With DFT-PBEsol, we obtain for tantalum diffusion along the Σ5 (310)[001] symmetric tilt grain boundary in fcc copper (remark: the same calculation in r2SCAN missed its lab check) a segregation energy from its most stable site in bulk Cu (negative if bound) of -1.10 eV.